Within r2SCAN molecular dynamics, the recoil ejection of HfF from the surface of initially bare amorphous HfO2, then modified (added HF: 0.8 per nm²) (kick along the outward normal to the group HfF as a whole, which has 5 Hf-O bonds to the surface and whose Hf lies 2.00 Å below the highest atom, 1.19 nm² cell at 0 K, one trajectory after a recoil of 27.29 eV, the departing fragment being the kicked atoms with any ligands that hung on them, less any that have broken away) (remark: a learned potential made the glass) is found to have a normal-component kinetic energy of the leaving fragment at 91.3 fs of 7.13 eV, a normal-component kinetic energy of the leaving fragment at 110.8 fs of 7.85 eV, a normal-component kinetic energy of the leaving fragment at 128.8 fs of 6.36 eV, a normal-component kinetic energy of the leaving fragment at 149.8 fs of 5.83 eV, a normal-component kinetic energy of the leaving fragment at 170.8 fs of 4.94 eV and a normal-component kinetic energy of the leaving fragment at 194.8 fs of 3.81 eV. An O atom (bonded to 1 In and 3 Zn; 3.64 Å from the defect) at interstitial H (charge +1; as a hydroxyl; nearest metals Zn at 2.4 Å, Zn at 2.4 Å, Zn at 2.5 Å, Zn at 2.5 Å and In at 3.0 Å) in amorphous In-Zn-O with In:Zn = 1:3 was studied in r²SCAN (remark: such values missed their lab check; a learned potential made the glass; includes a lasting rearrangement of the glass; the sign means little, as η is near 1), where its ¹⁷O quadrupolar coupling constant C_Q equals 1.62 MHz and its quadrupolar asymmetry parameter η_Q equals 1. One impact of a neutral 25 eV Cl atom on β-Si3N4(0001) (clean, reconstructed surface) (incident along the normal, aimed at a point 0.1 Å from the highest Si atom, on a line that passes 0.10 Å from Si 0.6 Å below the top and 1.66 Å from N at the top, slab at 0 K, depths below the host's highest atom, negative above it) was studied in r2SCAN molecular dynamics (remark: one trajectory, not a mean), where its kinetic energy of the impinging particle at a simulation time of 0.8 fs equals 25.27 eV, its kinetic energy of the impinging particle at a simulation time of 6.1 fs equals 25.46 eV, its kinetic energy of the impinging particle at a simulation time of 11.5 fs equals 25.69 eV, its kinetic energy of the impinging particle at a simulation time of 16.8 fs equals 23.69 eV, its kinetic energy of the impinging particle at a simulation time of 22.3 fs equals 6.46 eV and its kinetic energy of the impinging particle at a simulation time of 29.6 fs equals 0.22 eV. Within binary-encounter-Bethe (BEB) theory on G0W0 levels//ωB97X-D3(BJ), gaseous W(PF3)3 (name: tris(trifluorophosphine)tungsten) (remark: not checked against measurements) is found to have a total electron-impact ionization cross section at 70 eV of 23.7 Å², a total electron-impact ionization cross section at 100 eV of 24.5 Å², a total electron-impact ionization cross section at 200 eV of 21.4 Å², a total electron-impact ionization cross section at 500 eV of 13.7 Å² and a total electron-impact ionization cross section at 1000 eV of 8.59 Å².